Q: What does r2SCAN+rVV10 give for the C28H28Br2Cd2N4O10 (011) surface (#2) (outermost layer H, subsurface H and H)?
A: The surface energy is 0.25 J/m².

Q: What does r2SCAN with HSE06 band edges give for O-site F in brannerite CdV2O6 (Wyck. 4i, x/a = 0.33, y/b = 0, z/c = 0.87) (remark: further charges may be stable)?
A: The emission width at 300 K (hole capture at charge 0) is 0.49 eV.

Q: What does r²SCAN give for the (11-20) surface of Cu3VTe3Se (R3m) (ending in half a plane of Cu2Te2 over CuVTeSe, from the bulk band edges)?
A: The ionization potential is 4.37 eV.

Q: What does r2SCAN+rVV10 with HSE06 band edges give for P on Se's site in CsSnSe3 (P-1) (site 2i at 0.19 0.62 0.61)?
A: The unpaired electrons (charge +1) is 0.00, the unpaired electrons (charge 0) is 1 and the unpaired electrons (charge -1) is 0.00.

Task: estimate the HSE06 result for Dy on Ag's site in BaAgTeF (P4/nmm) (remark: 4f levels left out).
Answer: transition level above valence band (+2/+1) 1.70 eV, transition level below conduction band (+2/+1) 0.82 eV, transition level above valence band (+1/0) 1.86 eV, transition level below conduction band (+1/0) 0.66 eV, transition level above valence band (0/-1) 2.26 eV and transition level below conduction band (0/-1) 0.26 eV

Task: estimate the r2SCAN with HSE06 band edges result for Mg on Sc's site in Sc2(CN2)3 (R-3c) (remark: further charges may be stable).
Answer: unpaired electrons (charge 0) 1 and unpaired electrons (charge -1) 0.00

Q: What does r²SCAN give for the Ba2MgIn6 (0001) surface (#164) (outermost layer Mg, subsurface Ba and, on the other side, outermost layer Ba, subsurface 3 In)?
A: The mean surface energy is 0.66 J/m² and the mean tensile surface stress averaged over directions is -0.2 N/m.

Task: estimate the r2SCAN with HSE06 band edges result for interstitial Se in GaPSeS3 (P1) (in the growth that favours it most) (remark: further charges may be stable).
Answer: formation energy with Fermi level at valence band top (charge +2) 0.07 eV, formation energy with Fermi level at valence band top (charge +1) 0.84 eV, formation energy with Fermi level at valence band top (charge 0) 1.27 eV, formation energy with Fermi level at valence band top (charge -1) 4.25 eV and formation energy with Fermi level at valence band top (charge -2) 7.15 eV

Task: estimate the r2SCAN with HSE06 band edges result for H in an interstitial position in Bi14O16(SeO4)5 (#5).
Answer: transition level above valence band (+1/-1) 2.12 eV and transition level below conduction band (+1/-1) 1.74 eV

Task: estimate the r2SCAN+rVV10 result for the (100) surface of Cs3NpO2Cl4 (C2/c) (ending in half a plane of Cs over Cl, from the bulk band edges).
Answer: ionization potential 3.85 eV

Q: What does HSE06 give for the C–Cd complex (C_Ga–Cd_Ga) in wurtzite GaN (#186)?
A: The transition level above valence band (+1/0) is 0.94 eV and the transition level below conduction band (+1/0) is 2.26 eV.

Q: What does r²SCAN give for Ga on Hf's site next to W on Hf's site in HfZrO4 (Pc) (an ordered alloy) (remark: some electrons of Ga_Hf–W_Hf(-4) may be the host's own; some electrons of Ga_Hf–W_Hf(-7) may be the host's own; Ga_Hf–W_Hf(-7) may not be converged; the host may rearrange around Ga_Hf–W_Hf(-7); a level of Ga_Hf–W_Hf may be missing)?
A: The transition level above valence band (-4/-7) is 4.58 eV.

Task: estimate the r2SCAN with HSE06 band edges result for Se-site F in YBO2Se (#36) (under the most favorable growth conditions for the defect) (remark: further charges may be stable).
Answer: formation energy with Fermi level at valence band top (charge +1) 0.03 eV

Q: What does r2SCAN with HSE06 band edges give for H in an interstitial position in SrCuSbOSe2 (#11) (remark: further charges may be stable)?
A: The zero phonon line (hole capture at charge -1) is 1.18 eV, the relaxation energy (hole capture at charge -1) is 0.42 eV, the emission peak if radiative (hole capture at charge -1) is 0.76 eV and the emission width at 300 K (hole capture at charge -1) is 0.37 eV.

Task: estimate the HSE06 result for the AgPtF6 (01-1) surface (#2) (outermost layer F, subsurface F and 2 F, from the bulk band edges).
Answer: electron affinity 7.48 eV

Q: What does r²SCAN give for a neutral Nb-site vacancy in Cr3Si-type Nb3Sb (Nb-rich growth conditions)?
A: The defect formation energy is 2.54 eV.